Simulation summary

cubic BAs in F-43m, Cu on B's site, net spin 1 μB at charge -1 and 0 μB at charge -2 / r2SCAN + one-dimensional multiphonon theory with HSE06 coupling (remark: other routes probably dominate; such values missed their lab check badly, and real capture can be far faster) / direct multiphonon capture cross-section at 300 K (electron capture at charge -1): 2.3e-24 cm²
fluorinated m-HfO2(-111), F areal density 18.3 × 10¹⁴ cm⁻², reaction Hf(hfac)* + F* + Hhfac(g) → Hf(hfac)2* + HF(g) at a top Hf atom (originally bonded to 6 F; already out on the surface, 6.3 Å from its lattice site), reconstructed surface, 1.31 nm² cell / RPBE//r2SCAN+rVV10 (remark: not checked against measurements; crowded by its periodic images; the surface has many rebuilt forms, and lower ones may exist; the surface is metastable, as it has a lower form) / reaction energy of the ligand's uptake: -0.13 eV
first intermediate in the aqueous cleavage of the Ge-Ge bond of Ge(OH)2F-GeH3 (a cluster model of germanium) by HF2⁻, 3 further explicit waters, etchant at 1 mol/L, associative path; at this point: adduct / ωB97M-V/SMD//B3LYP-D4 / Ge-Ge Wiberg bond order (bond to the leaving group): 0.90 / intrinsic atomic orbital charge on the central Ge: 1.40 e / intrinsic atomic orbital charge on the leaving Ge: 0.23 e
beta-gallium oxide, Li substitutional on Ga paired with a Si substitutional on Ga (LiGa–SiGa), charge 0, spin 1/2, on the Ga site with 4 O at a mean 1.84 Å and the Ga site with 4 O at a mean 1.84 Å, about C1 symmetry, nucleus: Ga with 6 O at 1.93 to 2.08 Å, 2.01 Å from the atom with the most spin / PBEsol on HSE06 geometries (remark: the isotropic part lacks core polarization) / isotropic ⁶⁹Ga hyperfine coupling a: -55.4 MHz / axial ⁶⁹Ga hyperfine coupling b (A∥ = a + 2b): -0.54 MHz
2H-aluminum nitride, Hf substitutional on Al paired with a native N interstitial (Hf_Al–N_i), most stable geometry for each charge state / DFT-HSE06 (remark: not checked against measurements) / lowest principal value of the elastic dipole (positive if it expands the crystal) (charge -2, Fermi level at the valence band top): 3.7 eV / middle principal value of the elastic dipole (positive if it expands the crystal) (charge -2, Fermi level at the valence band top): 30.8 eV / highest principal value of the elastic dipole (positive if it expands the crystal) (charge -2, Fermi level at the valence band top): 38.0 eV
Si0.5Ge0.5(100), with OH on each dimer's Si and H on its Ge, on alternate sides of the row, N atom (in C8H26N4Sn; bonded to 2 C and Sn) of reacted Sn(NMe2)4 (turned into C8H26N4Sn (with H2 from the slab, on Ge)), coverage 0.82 per nm² / HSE06 ΔSCF on r2SCAN+rVV10 geometries (remark: its lab check passed, but had no case like this; one random arrangement of the alloy; other products may be lower) / core-level N 1s binding energy (from the vacuum level of the adsorbate-free surface, calibrated to one measured line): 402.48 eV
N vacancy near the interface of SiO2 on Si3N4 (model 2), at a depth of 2.2 Å in amorphous Si3N4 from interface 2, 3-fold coordinated by Si / DFT-r2SCAN (remark: one site in one model; one charge is only metastable; the glass itself may hold the carrier; the same calculation in HSE06 missed its lab check) / transition level above valence band of amorphous Si3N4 (-1/-2): 3.77 eV
Cl diffusion along the Σ9 (114)[1-10] STGB in fcc Cu / DFT-r2SCAN (remark: this method missed its lab check) / energy of the substitutional Cl above the most stable state of Cl there: 0.00 eV / energy of the pair of substitutional Cl and a vacancy on Cu sites above the most stable state of Cl there: 0.23 eV / energy of the Cl interstitial or interstitialcy above the most stable state of Cl there: 0.69 eV
hydrolytic splitting of the Ge–Ge bond of the Ge model cluster GeH(GeH3)2-GeH3 in water with the help of H3PO4, microsolvated with 3 more H2O, 1 mol/L etchant, alternative to the lowest pathway located, D mechanism / PBE0-D3(BJ)/SMD//B3LYP-D4 (remark: this method missed its lab check; rough, as a constrained structure stands in for a saddle; ωB97M-V's barriers for Ge and SiGe are far above those from measured etch rates) / Gibbs energy barrier at 25 °C (largest rise from the reactants or any minimum reached first): 178.3 kJ/mol
non-crystalline In–Ga–Zn oxide with [In]:[Ga]:[Zn] = 1:3:6, In atom (bonded to 5 O; 3.99 Å from the defect) at an O vacancy holding one H (charge +1; as H on metal; the missing O was bonded to 1 Ga and 3 Zn; nearest metals Zn at 1.6 Å, Ga at 2.3 Å, Zn at 2.5 Å, Ga at 3.0 Å and Zn at 3.2 Å) / LAK on r2SCAN geometries (remark: such values missed their lab check, which had only other elements; a learned potential made the glass) / quadrupole coupling C_Q of ¹¹⁵In: 294 MHz
SrTiO3 in the cubic Pm-3m structure with 6.25% of the Sr atoms replaced by La (1.0×10²¹ cm⁻³), periodic charge-neutral doping, pristine r2SCAN lattice constants, SOC not included / LAK on r2SCAN geometries (remark: the same calculation in HSE06 missed its lab check; forms that distort the whole host were lower) / calculated change in the band gap (undoped host with as many electrons in jellium): 0.090 eV / optical effective mass (undoped host with as many electrons in jellium): 0.772 m_e / unscreened plasma energy (undoped host with as many electrons in jellium): 1.37 eV
MoO2Cl2 adsorbed on Si-terminated Mo3Si(110) precovered with 17.7 Mo per nm², 1.35 nm² cell / r2SCAN+rVV10//rev-vdW-DF2 (remark: the same calculation in rev-vdW-DF2 missed its lab check on clean surfaces; an adsorbed state may be short-lived; it may split as it lands) / adsorption energy (negative if bound): -8.11 eV